Calculated properties

Q: What does r²SCAN give for Rh5Zn2In33Ga4 (P4)?
A: The theoretical density is 7.72 g/cm³, the crystal binding energy relative to isolated atoms is 2.90 eV atom⁻¹ and the total DOS at the Fermi energy is 0.35 per eV per atom.

Q: What does r2SCAN+rVV10 give for ScIn2P3S12 (I-4)?
A: The theoretical density is 2.89 g/cm³, the formation energy ΔEcp relative to the most competing phases is 59 meV per atom and the crystal binding energy relative to isolated atoms is 3.80 eV atom⁻¹.

Q: What does r²SCAN give for Hg2Cd (P6/mmm)?
A: The theoretical density is 11.11 g/cm³, the formation energy ΔEcp relative to the most competing phases is 18 meV per atom, the crystal binding energy relative to isolated atoms is 0.65 eV atom⁻¹ and the total DOS at the Fermi energy is 0.31 per eV per atom.

Q: What does r²SCAN give for yttrium monotelluride (P6_3/mmc)?
A: The theoretical density is 6.05 g/cm³, the formation energy ΔEcp relative to the most competing phases is 16 meV per atom, the crystal binding energy relative to isolated atoms is 4.73 eV atom⁻¹ and the total DOS at the Fermi energy is 0.62 per eV per atom.

Q: What does r²SCAN give for CaP4 (P21/c)?
A: The theoretical density is 2.35 g/cm³ and the crystal binding energy relative to isolated atoms is 3.72 eV atom⁻¹.

Task: estimate the r2SCAN+D4 result for Ge2Sb2Te5 (P3m1).
Answer: theoretical density 6.19 g/cm³ and formation energy ΔEcp relative to the most competing phases 22 meV per atom
When Ge2Sb2Te5 (trigonal, P-3m1) is measured, the density is 6.35 g/cm³ (single crystal, X-ray density).

Q: What does r²SCAN give for LiAu2Ga (Fm-3m)?
A: The theoretical density is 12.60 g/cm³, the crystal binding energy relative to isolated atoms is 3.23 eV atom⁻¹ and the total DOS at the Fermi energy is 0.247 per eV per atom.

Q: What does r²SCAN give for Ca2BN2 (I4/mmm)?
A: The theoretical density is 2.87 g/cm³, the formation energy ΔEcp relative to the most competing phases is 97 meV per atom, the crystal binding energy relative to isolated atoms is 5.12 eV atom⁻¹ and the total DOS at the Fermi energy is 0.21 per eV per atom.